Computed values

formula, system, theory, mean length of its Mo-S bonds to the surface (before the kick) [Å], d(Mo–O) for the bond to the surface before the kick [Å], mean length of its O-Mo bonds to the surface (before the kick) [Å], Mo-O bond length within the group (before the kick) [Å], sum of Bader charges over the group's atoms prior to recoil [e], QTAIM charge of the kicked Mo atom prior to the kick [e]
"monolayer of MoS2, then modified (S replaced by O: 2.9 per nm²)", "recoil ejection of MoO from the surface, kick along the outward normal to the group MoO as a whole with ligands that it shared with its neighbours, which has 4 Mo-S, 1 Mo-O and 2 O-Mo bonds to the surface and whose Mo lies 1.66 Å below the highest atom, 1.40 nm² cell at 0 K", r2SCAN, 2.41, 2.09, 2.08, 2.09, 0.43, 1.37